Simulation summary

Formula; Space group; Theory; Result
SnNbSe2; P63/mmc; r2SCAN; "shortest Nb–Se distance 2.59 angstrom; shortest Sn–Se distance 2.93 angstrom"
SrRh2Si2; Fddd; r2SCAN; "shortest Rh–Si distance 2.33 angstrom; shortest Sr–Si distance 3.23 angstrom"
Ba3Ga5; P63/mmc; r2SCAN; "first-neighbor distance r(Ga–Ga) 2.60 angstrom; shortest Ba–Ga distance 3.41 angstrom"
Ti3IrSe6; R-3; r2SCAN; "shortest Ir–Se distance 2.53 angstrom; shortest Ti–Se distance 2.56 angstrom"
Ta4BSe5; C2/m; r2SCAN; "shortest Ta–B distance 2.15 angstrom; shortest Ta–Se distance 2.56 angstrom"
BaPd4P2; P42/mnm; r2SCAN; "shortest Pd–P distance 2.40 angstrom; shortest Ba–P distance 3.19 angstrom"
HfTaNb2; Fm-3m; r2SCAN; "shortest Hf–Nb distance 2.91 angstrom; shortest Ta–Nb distance 2.91 angstrom"
RbFe(SeO4)2; P321; r²SCAN+U; "shortest Se–O distance 1.62 angstrom; shortest Fe–O distance 2.02 angstrom; shortest Rb–O distance 3.06 angstrom"
Cs3AuSi4; Pmmn; r2SCAN; "first-neighbor distance r(Si–Si) 2.40 angstrom; shortest Au–Si distance 2.52 angstrom; shortest Cs–Au distance 3.64 angstrom"
CaAtCl; C2/m; r²SCAN+rVV10; "shortest Ca–Cl distance 2.74 angstrom; shortest Ca–At distance 3.21 angstrom"
C20H30Cl2MnN8O4; P-1; r²SCAN+rVV10; shortest Mn–N distance 2.17 angstrom
Pd4Cu3As; I4/mmm; r2SCAN; "shortest Pd–Cu distance 2.60 angstrom; shortest Pd–As distance 2.61 angstrom"